monoclinic Ti₂NiPd₂ [Cm] by DFT (r2SCAN) (remark: doubtful: it relaxed to a cell whose proportions differ from the given one's by over 8%) -> density of states within about 0.4 eV of the Fermi level 0.770 states/eV per atom, shear modulus (Hill average) 43.03 GPa, Young's modulus (Hill average) 119.1 GPa, highest zone-centre vibration of the computed cell 296.5 cm⁻¹, energy of mixing from Ti2Ni3 and Ti2Pd3 in the C2/m structure 21.35 meV/atom, Poisson's ratio (Hill average) 0.384
trigonal ZrMoSe₃Te [P3m1] by r2SCAN+rVV10 -> formation energy -0.89 eV/atom